Al (Im-3m), at 2 GPa
functional: BLYP
density of states N(E) averaged over approximately EF ± 0.2 eV: 0.442 states/eV per atom
avg. Fermi velocity vF: 16.75 10⁵ m/s
stiffness matrix element C11: 22.27 GPa
stiffness matrix element C12: 62.76 GPa
stiffness matrix element C44: 18.86 GPa

Ta5AlSiC3 (R3m)
functional: SevenNet-l3i5 (machine-learned potential)
stiffness matrix element C44: 101.3 GPa
polycrystalline Poisson's ratio ν (Hill average): 0.318
longitudinal sound velocity vl (polycrystalline): 5.027 km s⁻¹
polycrystalline transverse sound velocity: 2.597 km s⁻¹
elastic Debye temperature θD: 362.3 K

Hf3C2 (R3m)
functional: PET-OMAD-S (machine-learned potential)
average volume per atom: 14.7 Å³ per atom

hexagonal cadmium monosulfide, under +6.75% shear between [11-20] and [0001]
functional: DFT (PBE)
mh* (harmonic average over directions): 0.341 m_e
ΔE vs. the undeformed cell: 5.538 meV/atom
τ: 1.005 GPa
lab value: unstrained CdS (wurtzite, P63mc): hole mass = 0.8 m_e

CaF2-type cobalt disilicide, ε_biax = -0.8% in the (001) plane
functional: DFT (PBEsol)
minimum optical phonon frequency ω_min at the Γ point (imaginary modes negative): 332.1 cm⁻¹

Mn3PdN (P-4m2)
functional: DFT (PBE)
density of states N(E) averaged over approximately EF ± 0.4 eV: 0.697 states/eV per atom
largest on-site spin moment: 3.110 μB

Ba2PCl (R-3m), +3% axial strain in the [1-100] direction
functional: DFT (LDA)
remark: doubtful
static dielectric constant ε0: 17.9

GaB5N5P (Amm2)
functional: PBE+D3
me*: 0.48 m_e

ordered Sn0.5Si0.5SSe (C2), ε_biax = +3% in the (001) plane
functional: DFT (PBEsol)
maximum first-shell bond length around tin: 2.553 Å
out-of-plane strain ε⊥ for the (001) orientation: -2.387 %

DyNi6Sn6 (P6/mmm)
functional: DFT (PBE)
formation energy per atom: -0.29 eV per atom

ordered GaSe0.5S0.5 (R3m), under +2.25% shear between [1-100] and [0001]
functional: PBE+D3(BJ)
remark: doubtful
static dielectric constant ε0: 9.7

PdIrSi (Amm2), cell parameters taken from PdNiSi
functional: DFT (PBEsol)
density of states N(E) averaged over approximately EF ± 0.2 eV: 0.531 states/eV per atom

rock-salt BaSe (Fm-3m), +2.4% uniaxial strain along [111]
functional: PBE0
calculated bandgap energy: 3.48 eV
lab value: unstrained BaSe (Fm-3m): band gap = 3.7 eV

germanium(II) telluride (F-43m)
functional: PET-MAD-S 1.6 (machine-learned potential)
ΔE (vs. R3m phase): 267.9 meV/atom

ordered Ge0.75Sn0.25 (P63mc)
functional: DFT (PBEsol)
calculated bandgap energy: 0.00 eV

ordered Ge0.875Si0.125 (R3)
functional: DFT (LDA)
average volume per atom: 20.0 Å³ per atom

WV3Se6Te2 (P3m1)
functional: DFT (PBE)
density of states N(E) averaged over approximately EF ± 0.4 eV: 0.365 states/eV per atom
spin polarization near the Fermi level: -24.54 %
largest on-site spin moment: 1.300 μB

InNa3O2 (Pmmm)
functional: DFT (LDA)
average volume per atom: 16.1 Å³ per atom

Cr3PbP (P-421m)
functional: DFT (PBEsol)
remark: doubtful
ρ: 8.601 g/cm^3
mean nearest-neighbor separation: 2.363 Å
a: 5.584 Å
lattice constant c: 4.881 Å
mean distance between the lead site and the 14 closest atoms: 2.968 Å

Sc2La (Fd-3m)
functional: AM05
average volume per atom: 29.3 Å³ per atom

Fe3Pt2Co3 (P-4m2), ε_biax = +1% in the (001) plane
functional: EAM (force field)
average volume per atom: 11.8 Å³ per atom

HgSnSe3 (P3m1), [11-20] axis strained by +3.6%, remaining dimensions unchanged
functional: PBE+D3(BJ)
density of states N(E) averaged over approximately EF ± 0.2 eV: 0.488 states/eV per atom
ΔE vs. the undeformed cell: 6.156 meV/atom
uniaxial stress (tension positive): 2.128 GPa

IrNi3Si4 (Pm)
functional: DFT (PBE)
ρ: 7.741 g/cm^3
mean nearest-neighbor separation: 2.323 Å
a: 5.246 Å
b lattice parameter: 3.375 Å
lattice constant c: 5.824 Å
∠(a, c) of the conventional cell: 90.02 deg

KLaNb2O6 (P4/mmm)
functional: SevenNet-l3i5 (machine-learned potential)
average volume per atom: 13.6 Å³ per atom